Task: estimate the r²SCAN result for tungsten impurity at the CSL Σ9 (114)[1-10] symmetric tilt boundary in fcc rhodium (Rh-site substitution, d = 0.7 Å from the GB plane, GB area per solute 1.23 nm²) (remark: this method missed its lab check).
Answer: dopant or impurity segregation energy, bulk Rh substitutional site as zero (negative if trapped) 0.01 eV